Simulation summary

formula, space group, functional, thermoelastic relaxation strength at room temperature (HSE06) [parts per thousand]
Zn2SiO4, R-3, derived from first-order quasi-harmonic phonons in HSE06 (with r2SCAN's k-mesh correction), 0.25